Simulation summary

According to HSE06 hybrid DFT, Lu4SrBa5O10Te2 (I4mm) has a formation energy referenced to the P4/mmm phases of Sr3Lu2O5Te and Ba3Lu2O5Te of -7.880 meV atom⁻¹.